Simulation summary

Crystal & Symmetry & Functional & Formation energy per atom [eV per atom] & measured \\
\hline
anhydrous lithium hydroxide (LiOH) & P4/nmm, tetragonal & LAK & -1.67 & formation enthalpy = -484.93 kJ/mol (298.15 K) \\